DFT results

According to HSE06, Ca2LaFe3O8 (Pmc21) has a computed band gap of 3.5 eV.